Computed values

- HfZr2Cr2N5(100) slab (C2/m, No. 12), 10.4 Å thick film: HSE06 hybrid DFT (remark: doubtful: it includes the strain energy of another functional's geometry) E_surf 1.69 J/m2
- MgPt8(110) slab (I4/mmm, No. 139), 11.7 Å thick film: HSE06 hybrid DFT (remark: doubtful: it includes the strain energy of another functional's geometry) E_surf 1.94 J/m2